Computed values

Within HSE, orthorhombic Ag<sub>2</sub>BiPd<sub>3</sub> in #65 is found to have a theoretical E<sub>g</sub> of 0.00 eV.